[DFT-PBEsol] M-type LuTaO4 (C2/c, No. 15): relative energy vs. the P2/c polymorph = 4.51 meV/atom